First-principles data

We ran DFT (r2SCAN) on InNb₆Sb (Pm3̄, no. 200) and found that its bulk modulus B is 169 GPa.

When Mn₂CaF₆ (P4₂/mnm, no. 136) is calculated with r2SCAN+U, the bulk modulus B is 86 GPa.

When AgLa₂CsS₄ (Cmcm, no. 63) is calculated with r2SCAN+rVV10, the bulk modulus B is 49 GPa.

We ran DFT (r2SCAN) on Rh₅Mo (P6̄2m, no. 189) and found that its bulk modulus B is 291 GPa.

We ran DFT (LDA) on Ta₄N₅ (I4/m, no. 87) and found that its bulk modulus B is 330 GPa.

When TaSc₃N₄ (Pm3̄m, no. 221) is calculated with DFT (r2SCAN), the bulk modulus B is 253 GPa.

As measured, Mg2GeO4 (Fd-3m) has a bulk modulus of 179 GPa (spinel, single crystal, 298 K, adiabatic). When Mg₂GeO₄ (Fd3̄m, no. 227) is calculated with r2SCAN+rVV10, the bulk modulus B is 181 GPa.

When Bi₃Au₃Ba (Pmmn, no. 59) is calculated with DFT-PBEsol, the bulk modulus B is 67 GPa.

When CuHgSI (Pna21) is calculated with DFT (r2SCAN), the bulk modulus B is 36 GPa.

When Ag₃K₂RbP₂ (R3̄m, no. 166) is calculated with r2SCAN+rVV10, the bulk modulus B is 31 GPa.

We ran DFT (r2SCAN) on La2ZnO4 (P42/ncm) and found that its bulk modulus B is 133 GPa.

We ran DFT (r2SCAN) on Pm2Au5 (Ibam) and found that its bulk modulus B is 95 GPa.

We ran DFT (r2SCAN) on Rb2Cr2O7 (C2/c) and found that its bulk modulus B is 20 GPa.

We ran DFT-PBEsol on LaCa₂N₂ (R3̄m, no. 166) and found that its bulk modulus B is 49 GPa.

When Cr3Si-type Nb₃Sb is calculated with DFT (r2SCAN), the bulk modulus B is 181 GPa.

We ran r2SCAN+rVV10 on LiHf3Se6 (P-3m1) and found that its bulk modulus B is 42 GPa.

When CdLi₂GeTe₄ (I4̄2m, no. 121) is calculated with DFT (r2SCAN), the bulk modulus B is 29 GPa.

When HfNi2Si3 (I4/mmm) is calculated with DFT (r2SCAN), the bulk modulus B is 178 GPa.

When V₃TiC₄ (I4/mmm, no. 139) is calculated with DFT (r2SCAN), the bulk modulus B is 306 GPa.

As measured, MgSiO3 (Pbca) has a bulk modulus of 107.8 GPa (enstatite). When MgSiO₃ (Pbca, no. 61) is calculated with DFT (r2SCAN), the bulk modulus B is 109 GPa.

When CdGa4As4S (R3m) is calculated with DFT (r2SCAN), the bulk modulus B is 70 GPa.

When Ga₂MnCr₃ (P4mm, no. 99) (spin-unpolarized) is calculated with DFT (r2SCAN), the bulk modulus B is 215 GPa.

We ran DFT (r2SCAN) on Zr₄InTe₈ (P3̄m1, no. 164) and found that its bulk modulus B is 18 GPa.

When BeV₈ (I4/mmm, no. 139) is calculated with DFT (r2SCAN), the bulk modulus B is 144 GPa.